With RPBE//rev-vdW-DF2, we obtain for the reaction Ir(acac)(CO)2* + O* → Ir(CO)2* + CH3C(O)2CHC(CH3)O* on Ir(100) (acac: acetylacetonate) (remark: only an estimate, as no saddle converged) an E$_a$ relative to separately adsorbed reactants of 0.76 eV.
Calculations on the band of the O-H stretch of hydrogen-bonded OH2 bonded to Mg (one mode per cell) at the reacting site before the step Mg-O-H* + HfCl4 → Mg-O-HfCl3* + HCl (earlier: MgCp2 binds at O-H and loses Cp as CpH, then H2O replaces the grafted group's Cp with OH, releasing CpH) on hydroxylated α-cristobalite SiO$_2$(101) (single silanols, 4.9 OH/nm²) (1.6 nm² cell) with rev-vdW-DF2 (remark: not checked against measurements; other bonds also changed, which the equation doesn't show) yield an infrared intensity I$_⊥$ (per cell, field perpendicular to the surface plane) of 210 km/mol.
With r2SCAN on r2SCAN+rVV10 geometries, we obtain for a Ti atom (in Cl3Ti; bonded to 3 Cl, and to O of the surface) of the adsorbed product of the step O-H* + TiCl4 → O-TiCl3* + HCl on amorphous Al2O3 with 7.2 OH per nm² (coverage 0.90 per nm²) (remark: one small patch, and a learned potential made the glass; the surface is metastable, as it has a lower form; the product may have lower forms; less sure, as electrons probably drifted into a level that the hole pulls down) a Bader charge on core-ionised Ti, counting the hole's positive charge of 1.82 e and an adsorbate Bader electron gain in the core-hole state (overstates charge transfer) of 0.44.
Calculations on the etch step (*Ge)2(*GeH)GeH + F2(g) → (*Ge)(*GeH)GeHF + *GeF (F2 breaking the Ge-Ge back bond) on (2×1)-reconstructed Ge(100) surface with each dimer atom capped by a single H (1.28 nm² cell) with rev-vdW-DF2//r2SCAN+rVV10 (remark: not checked against measurements) yield a ΔE (separated reactants → product) of -5.31 eV.
With harmonic transition-state theory on RPBE//rev-vdW-DF2, we obtain for the reaction CH3CH2CH2CH3* → CH3CH2CH2CH2* + H* on Al/Cu-terminated η2-CuAl(001) (axes b < c < a) a lg(k$_{rev}$/s⁻¹) at 300 °C, site-normalised, unit coverages of -0.3 and a log10 of the reaction probability per incident gas molecule at 300 °C of -18.2.
With LAK ΔSCF on r2SCAN geometries, we obtain for an O atom (of a hydroxyl; neighbours Zn at 2.05 Å (which has 4 O), Zn at 2.12 Å (5 O), Zn at 2.13 Å (5 O); H at 0.965 Å; 0.97 Å from the defect) at interstitial H (charge -1; as a hydroxyl; nearest metals Zn at 2.5 Å, Zn at 2.5 Å, In at 2.7 Å, Zn at 2.7 Å and Zn at 2.8 Å) in amorphous oxide with a metal composition of In:Ga:Zn = 1:1:4 (remark: a learned potential made the glass; metals trap two of the electrons, and in HSE06 such forms are almost never as stable as charge +1; includes a lasting rearrangement of the glass; without the cell's charged background, about 0.2 eV higher per unit of positive charge) an O 1s core-level binding energy shift relative to the O average in the defect-free film of 1.23 eV.
With r2SCAN, we obtain for a single interstitial W atom in a-Al$_3$O$_3$N (charge +3, mean over cells' lowest sites) (remark: this method missed its lab check; a learned potential made the glass) a minimum interatomic distance to W of 1.90 Å.
With LAK on r2SCAN geometries, we obtain for an O atom (bonded to 2 Ga and 1 Zn; to 2 Ga without the defect; 3.32 Å from the defect) at an O vacancy holding one H (charge +1; as H on metal; the missing O was bonded to 2 Ga and 1 Zn; nearest metals Ga at 2.1 Å, Zn at 2.4 Å, Ga at 2.5 Å, Ga at 2.6 Å and Zn at 3.2 Å) in amorphous Ga-Zn oxide (Ga:Zn = 2:1) (remark: such values missed their lab check; a learned potential made the glass) a ¹⁷O quadrupole coupling constant (C_Q) of 4.98 MHz.